We ran r2SCAN on Fe₄Ni₃ (I4/mmm) and found that its magnetic moment is 1.89 μB per atom.
When TlFe₂Se₂ (Cmcm) is calculated with r2SCAN (remark: the magnetic order is undecided), the magnetic moment is 0.00 μB per atom.
When Ti₃GaO (Cmcm) is calculated with r2SCAN, the magnetic moment is 0.00 μB per atom.
When AuInSe₂ (R-3m) is calculated with r2SCAN, the magnetic moment is 0.00 μB per atom.
We ran r²SCAN+rVV10 on Na₂MgSnS₄ (P2/m) and found that its magnetic moment is 0.00 μB per atom.
When foordite (tin niobate) is calculated with r2SCAN, the magnetic moment is 0.00 μB per atom.
When europium(II) bromide (Fm-3m) is calculated with r2SCAN, the magnetic moment is 2.33 μB per atom.
We ran HSE06 on CsAs₃O₈ (P-3) and found that its magnetic moment is 0.00 μB per atom.
When Pr₁₂Ni₆Zn (Im-3) is calculated with r2SCAN (remark: 4f moments left out), the magnetic moment is 0.00 μB per atom.
We ran r2SCAN on stannite Cu2ZnGeSe4 (I-42m) and found that its magnetic moment is 0.00 μB per atom.
When Ag₂HgSnTe₄ (I-42m) is calculated with HSE06+D3, the magnetic moment is 0.00 μB per atom.
When Sr₃(BO₃)P (P6₃/mmc) is calculated with r2SCAN, the magnetic moment is 0.00 μB per atom.
When W2NiP3 (C2/m) is calculated with r2SCAN, the magnetic moment is 0.00 μB per atom.
When Os (Fm-3m) is calculated with r2SCAN, the magnetic moment is 0.00 μB per atom.
When ZrGeTe4 (Cmc21) is calculated with vdW-DF-cx, the magnetic moment is 0.00 μB per atom.
When Nb4NiSi (P4/mcc) is calculated with r2SCAN, the magnetic moment is 0.00 μB per atom.
When TlSn₂Te₃ (P-3m1) is calculated with r²SCAN+rVV10, the magnetic moment is 0.00 μB per atom.
We ran r2SCAN on La3InTe6 (Cmc21) and found that its magnetic moment is 0.00 μB per atom.
When ilmenite-type manganese metastannate is calculated with r²SCAN+U, the magnetic moment is 0.00 μB per atom.
We ran r²SCANh on ZnMoN₂ (P6₃mc) and found that its magnetic moment is 0.00 μB per atom.
We ran r2SCAN on SrPd₃O₆ (Cmmm) and found that its magnetic moment is 0.00 μB per atom.
We ran r²SCAN+rVV10 on ordered PbTe₀.₅Se₀.₅ (R-3m) and found that its magnetic moment is 0.00 μB per atom.
We ran r²SCAN+rVV10 on K₂P₂S₆ (Immm) and found that its magnetic moment is 0.00 μB per atom.
When Ta7W (R-3m) is calculated with r²SCAN+rVV10, the magnetic moment is 0.00 μB per atom.
We ran r²SCAN+rVV10 on Rb₂CuBr₅ (I4mm) and found that its magnetic moment is 0.00 μB per atom.
We ran HSE06 on YInN₂ (Pna2₁) and found that its magnetic moment is 0.00 μB per atom.
When sodium antimony disulfide (C2/m) is calculated with HSE06+D3, the magnetic moment is 0.00 μB per atom.
When strontium disulfide (I4/mcm) is calculated with r²SCAN+rVV10, the magnetic moment is 0.00 μB per atom.
When Cs₂Ga₆Ge₃Te₁₄ (P-3m1) is calculated with r²SCAN+rVV10, the magnetic moment is 0.00 μB per atom.
We ran r2SCAN on Ru₃IrO₈ (Immm) and found that its magnetic moment is 0.04 μB per atom.
When GaS₂ (P-1) is calculated with r²SCAN+D4, the magnetic moment is 0.00 μB per atom.
When CuSc₅S₈ (F-43m) is calculated with r2SCAN, the magnetic moment is 0.00 μB per atom.